{"formula": "Tl₃Cu₂HgF₉", "sg": "C2", "xc": "r2SCAN+U", "sizes of spin moments (with spin-orbit coupling, Cu) [μB]": 0.79}
{"formula": "Fr₂PuO₅", "sg": "P4/mmm", "xc": "r2SCAN+U", "sizes of spin moments (with spin-orbit coupling, Pu) [μB]": 1.09}
{"formula": "Co₃Ni₄Pt₄", "sg": "Immm", "xc": "r²SCAN", "sizes of spin moments (with spin-orbit coupling, Co) [μB]": 2.10, "sizes of spin moments (with spin-orbit coupling, Ni) [μB]": 0.84, "sizes of spin moments (with spin-orbit coupling, Pt) [μB]": 0.37, "net spin moment (with spin-orbit coupling) [μB per formula unit]": 10.42}
{"formula": "PuNi", "sg": "Cmcm", "xc": "r²SCAN", "sizes of spin moments (with spin-orbit coupling, Pu) [μB]": 4.56, "sizes of spin moments (with spin-orbit coupling, Ni) [μB]": 0.14, "net spin moment (with spin-orbit coupling) [μB per formula unit]": 5.25}
{"formula": "HfTiMnRu", "sg": "F4̄3m", "xc": "r²SCAN", "sizes of spin moments (with spin-orbit coupling, Hf) [μB]": 0.18, "sizes of spin moments (with spin-orbit coupling, Ti) [μB]": 0.61, "sizes of spin moments (with spin-orbit coupling, Mn) [μB]": 1.65, "sizes of spin moments (with spin-orbit coupling, Ru) [μB]": 0.18, "net spin moment (with spin-orbit coupling) [μB per formula unit]": 0.69}
{"formula": "TaV₂Ga₂", "sg": "P4/mbm", "xc": "r²SCAN", "sizes of spin moments (with spin-orbit coupling, V) [μB]": 0.72}
{"formula": "NaNpI₆", "sg": "R3̄", "xc": "r2SCAN+rVV10", "sizes of spin moments (with spin-orbit coupling, Np) [μB]": 2.62}
{"formula": "Zn4MnTe4Se", "sg": "I-4", "xc": "r2SCAN+rVV10", "sizes of spin moments (with spin-orbit coupling, Mn) [μB]": 4.34}
{"formula": "Tl₂CrPu₃O₁₂", "sg": "C2/m", "xc": "r²SCAN", "sizes of spin moments (with spin-orbit coupling, Cr) [μB]": 2.14, "net spin moment (with spin-orbit coupling) [μB per formula unit]": 7.70}
{"formula": "MnTeO₄", "sg": "P2₁/c", "xc": "r2SCAN+U", "sizes of spin moments (with spin-orbit coupling, Mn) [μB]": 4.21}
{"formula": "UBr₂F₂", "sg": "C2/m", "xc": "r2SCAN+rVV10", "sizes of spin moments (with spin-orbit coupling, U) [μB]": 1.63, "net spin moment (with spin-orbit coupling) [μB per formula unit]": 1.91}
{"formula": "Li2NpPuF8", "sg": "I-4", "xc": "r²SCAN", "sizes of spin moments (with spin-orbit coupling, Np) [μB]": 3.36, "sizes of spin moments (with spin-orbit coupling, Pu) [μB]": 4.29, "net spin moment (with spin-orbit coupling) [μB per formula unit]": 0.97}
{"formula": "ordered Hf₁.₅Ti₀.₅Sb", "sg": "Immm", "xc": "r²SCAN", "sizes of spin moments (with spin-orbit coupling, Ti) [μB]": 0.76}
{"formula": "HgUCl₅", "sg": "Imma", "xc": "r2SCAN+rVV10", "sizes of spin moments (with spin-orbit coupling, U) [μB]": 1.03}
{"formula": "KNp₂Se₆", "sg": "Immm", "xc": "r2SCAN+rVV10", "sizes of spin moments (with spin-orbit coupling, Np) [μB]": 3.27, "net spin moment (with spin-orbit coupling) [μB per formula unit]": 6.75}
{"formula": "TiAu", "sg": "P4/mmm", "xc": "r²SCAN", "sizes of spin moments (with spin-orbit coupling, Ti) [μB]": 0.79}
{"formula": "HfCo₂RuB", "sg": "P4/mmm", "xc": "r²SCAN", "sizes of spin moments (with spin-orbit coupling, Co) [μB]": 0.91}
{"formula": "U₂PtCu₃Si₄", "sg": "P4̄m2", "xc": "r²SCAN", "sizes of spin moments (with spin-orbit coupling, U) [μB]": 2.17}
{"formula": "caesium hexachloroosmate", "sg": "I4/mmm", "xc": "r2SCAN+rVV10", "sizes of spin moments (with spin-orbit coupling, Os) [μB]": 1.12}
{"formula": "Rb₂Np₃IrO₁₂", "sg": "P1", "xc": "r2SCAN+U", "sizes of spin moments (with spin-orbit coupling, Np) [μB]": 0.94, "net spin moment (with spin-orbit coupling) [μB per formula unit]": 0.11}
{"formula": "Zn₂Pt₂O₇", "sg": "Fd3̄m", "xc": "r²SCAN", "sizes of spin moments (with spin-orbit coupling, Pt) [μB]": 0.15, "net spin moment (with spin-orbit coupling) [μB per formula unit]": 1.13}
{"formula": "Co₂Te₃O₇(SeO₃)", "sg": "Pnma", "xc": "r2SCAN+U", "sizes of spin moments (with spin-orbit coupling, Co) [μB]": 2.59}
{"formula": "Ag₂PbF₆", "sg": "P1̄", "xc": "r2SCAN+rVV10", "sizes of spin moments (with spin-orbit coupling, Ag) [μB]": 0.42}
{"formula": "SrLaCuSbO₆", "sg": "Pc", "xc": "r²SCAN", "sizes of spin moments (with spin-orbit coupling, Cu) [μB]": 0.67}